Simulation summary

Q: What does Boltzmann equation in r2SCAN+U give for NiSb2O4 (P42/mbc) (remark: without scattering by spins)?
A: The κL,max/κL,min at 300 K from the r²SCAN+U phonon BTE is 1.43, the lattice thermal conductivity along the least conductive direction at 300 K (BTE, r2SCAN+U) is 2.87 W/(m K) and the average κ_lat (r2SCAN+U, 300 K) is 3.30 W/(m K).

Task: estimate the Boltzmann equation in r2SCAN+U result for CoAs₂O₆ (P3̄1m) (remark: without scattering by spins).
Answer: κL,max/κL,min at 300 K from the r²SCAN+U phonon BTE 1.92, lattice thermal conductivity along the least conductive direction at 300 K (BTE, r2SCAN+U) 12.42 W/(m K) and average κ_lat (r2SCAN+U, 300 K) 20.0 W/(m K)

Q: What does Boltzmann equation in r2SCAN+U give for ScMoO₂ (C2/c) (remark: without scattering by spins)?
A: The κL,max/κL,min at 300 K from the r²SCAN+U phonon BTE is 1.38, the lattice thermal conductivity along the least conductive direction at 300 K (BTE, r2SCAN+U) is 20.27 W/(m K) and the average κ_lat (r2SCAN+U, 300 K) is 23.16 W/(m K).

Task: estimate the Boltzmann equation in r2SCAN+U result for popovite (Cu₅O₂(AsO₄)₂) (remark: without scattering by spins).
Answer: κL,max/κL,min at 300 K from the r²SCAN+U phonon BTE 2.81, lattice thermal conductivity along the least conductive direction at 300 K (BTE, r2SCAN+U) 1.51 W/(m K), κl,avg (300 K, phonon BTE, r2SCAN+U) 2.81 W/(m K) and κl,avg at T = 300 K and grain size d = 50 nm from r²SCAN+U 1.9 W/(m K)

Q: What does Boltzmann equation in r2SCAN+U give for MgMo₂O₅ (Cmcm) (remark: without scattering by spins)?
A: The κL,max/κL,min at 300 K from the r²SCAN+U phonon BTE is 1.27, the lattice thermal conductivity along the least conductive direction at 300 K (BTE, r2SCAN+U) is 6.06 W/(m K) and the κl,avg (300 K, phonon BTE, r2SCAN+U) is 6.84 W/(m K).

Q: What does Boltzmann equation in r2SCAN+U give for Ca2NiWO6 (P21/c) (remark: without scattering by spins)?
A: The κL,max/κL,min at 300 K from the r²SCAN+U phonon BTE is 1.20, the lattice thermal conductivity along the least conductive direction at 300 K (BTE, r2SCAN+U) is 4.68 W/(m K), the κl,avg (300 K, phonon BTE, r2SCAN+U) is 5.11 W/(m K) and the κl,avg at T = 300 K and grain size d = 20 nm from r²SCAN+U is 2.5 W/(m K).